Calculated properties

gaseous AlH(CF3), name: hydrido(trifluoromethyl)aluminium by ωB97X-D3(BJ) → d(Al–H) 1.592 Å, d(Al–C) 2.045 Å, C–Al–H angle 113 degrees
silylation channel of the gas-phase AlH(CH3)2 + Si2H6 reaction leading to Al(SiH3)(CH3)2 + SiH4 by ωB97X-D3(BJ) → bond length r(Al–H) (reactant 1, reacting bond) 1.59 Å, Al-H Mayer BO (reacting bond, reactant 1) 0.94, q_Hirshfeld(Al) in the first reactant 0.55 e, Si–Si distance of the second reactant's reacting bond 2.33 Å, order of the reacting silicon-silicon bond in the second reactant from Mayer analysis 0.95, Hirshfeld partial charge on Si at the reaction site of the second reactant 0.2 e
gaseous AlH(NMe2)⁻, singlet, anion of: (dimethylamido)hydridoaluminium by ωB97X-D3(BJ) → Al–H interatomic distance (central atom to ligand) 1.704 Å, d(Al–N) 1.866 Å, H–Al–N angle 95 degrees
the reactant complex of the gas-phase ligand exchange SiHCl3 + AlCl3 → SiCl4 + AlHCl2, singlet by ωB97X-D3(BJ) → Al–H distance (bond formed in the reaction) 3.20 Å, bond order (Mayer) of the Al–H bond formed on going from reactants to products 0.00
gaseous AlH(iBu)⁺, singlet, cation of: hydrido(isobutyl)aluminium by ωB97X-D3(BJ) → Al–H interatomic distance (central atom to ligand) 1.556 Å, Al–C interatomic distance (central atom to ligand) 1.903 Å, C–Al–H angle 173 degrees
gaseous AlH3(py), py: pyridine by PBE0-D3(BJ) → Al-H bond distance, center to ligand 1.602 Å, Al-N bond distance, center to ligand 2.032 Å, intrinsic atomic orbital charge on the central Al 0.52 e, q(Al) of the central atom from Bader analysis 2.28 e
the gas-phase protolysis AlH(CH3)2 + N2H4 → Al(NH2NH)(CH3)2 + H2 by ωB97X-D3(BJ) → bond length r(Al–H) (reactant 1, reacting bond) 1.59 Å, Al-H Mayer BO (reacting bond, reactant 1) 0.94, q_Hirshfeld(Al) in the first reactant 0.55 e, internuclear distance of the reacting H–N bond in the second reactant 1.02 Å, MBO(H–N) for the reacting bond in the second reactant 0.99
gaseous AlHMeCl, name: chlorohydrido(methyl)aluminium by ωB97X-D3(BJ) → Al–H interatomic distance (central atom to ligand) 1.575 Å, d(Al–C) 1.938 Å, d(Al–Cl) 2.103 Å, C–Al–Cl angle 118 degrees, C–Al–H angle 125 degrees, Cl–Al–H angle 117 degrees
gaseous AlHCl⁻, singlet, anion of: chlorohydridoaluminium by ωB97X-D3(BJ) → d(Al–H) 1.691 Å, d(Al–Cl) 2.294 Å, Cl–Al–H angle 95 degrees
gaseous AlH(NMe2)2⁻, doublet, anion of: bis(dimethylamido)hydridoaluminium by ωB97X-D3(BJ) (remark: the ion is at best metastable) → Al–H interatomic distance (central atom to ligand) 1.642 Å, Al–N interatomic distance (central atom to ligand) 1.854 Å, smallest H–Al–N bond angle 106 degrees, largest H–Al–N bond angle 116 degrees, angle between two Al–N bonds 106 degrees
gaseous AlH2Me by PBE0-D3(BJ) → Al-H bond distance, center to ligand 1.589 Å, Al-C bond distance, center to ligand 1.949 Å, intrinsic atomic orbital charge on the central Al 0.86 e, q(Al) of the central atom from Bader analysis 2.25 e
saddle point for the gas-phase SiH3N(CH3)2 + Al(CH3)2Cl → SiH2ClN(CH3)2 + AlH(CH3)2 ligand-exchange reaction, S = 0 pathway by ωB97X-D3(BJ) → r_Al–H (forming bond) 1.65 Å, Mayer bond order of the incipient Al···H bond 0.57